Relaxed structures from a DFT study of a free-standing (100) film of 6 cation layers cut from polar orthorhombic (Pca21) HfO2; polar axis c, 1×2 cell, bare, doped with 1 Al for Hf and 1 F for O per 51 Å² cell

They can include metastable forms, forms that only their symmetry keeps from distorting, and reference structures, such as a clean host or a free molecule. Many lattices were held, and may come from another functional. Learned potentials proposed many of the starting structures, and made any amorphous part.

A film (1 Al, 1 F, 23 Hf and 47 O atoms), relaxed in r2SCAN+rVV10:
72
Lattice="5.0147 0 0 0 10.0762 0 0 0 29.4" pbc="T T F"
O 2.72 1.692 7.03
O 2.718 6.724 6.997
O 0.265 9.48 7.219
O 0.216 4.364 7.261
Hf 1.456 2.91 7.943
Hf 1.487 8.001 7.884
Hf 3.925 5.583 8.148
Hf 3.946 0.551 8.168
O 2.651 4.172 8.818
O 2.734 9.176 8.792
O 0.077 7.082 8.987
O 5.008 2.11 9.107
O 2.494 1.729 9.644
O 2.582 6.779 9.623
O 4.877 9.782 9.961
O 4.769 4.791 10.061
Hf 3.592 3.195 10.554
Hf 3.698 8.224 10.581
Hf 1.183 5.973 10.798
Hf 1.12 0.895 10.936
O 2.398 9.467 11.446
O 2.215 4.379 11.457
O 0.326 7.577 11.616
O 0.024 2.48 11.865
O 2.552 2.042 12.268
O 2.844 7.05 12.344
O 0.258 0.036 12.676
F 0.142 5.262 12.784
Hf 1.469 3.519 13.225
Hf 1.484 8.463 13.155
Hf 3.968 1.245 13.57
Al 3.749 6.343 13.859
O 2.718 4.827 14.029
O 2.699 9.81 14.074
O 4.938 7.776 14.403
O 4.996 2.834 14.524
O 2.457 2.415 14.868
O 2.461 7.385 14.881
O 4.78 0.429 15.343
O 4.688 5.509 15.3
Hf 3.534 3.933 15.824
Hf 3.538 8.949 15.805
Hf 1.031 1.694 16.241
Hf 0.986 6.716 16.188
O 2.276 0.141 16.725
O 2.207 5.153 16.699
O 4.979 8.26 17.134
O 4.953 3.217 17.169
O 2.483 7.819 17.549
O 2.469 2.787 17.575
O 0.193 0.835 18
O 0.159 5.865 17.971
Hf 1.404 4.344 18.505
Hf 1.427 9.368 18.498
Hf 3.913 2.073 18.887
Hf 3.909 7.114 18.875
O 2.7 0.522 19.428
O 2.692 5.564 19.418
O 0.014 3.539 19.789
O 0.018 8.576 19.77
O 2.506 3.186 20.339
O 2.507 8.223 20.324
O 4.833 1.129 20.645
O 4.839 6.16 20.625
Hf 3.602 4.725 21.254
Hf 3.598 9.763 21.255
Hf 1.06 2.349 21.499
Hf 1.06 7.384 21.482
O 2.281 0.87 22.176
O 2.284 5.913 22.168
O 4.823 3.591 22.403
O 4.822 8.618 22.391
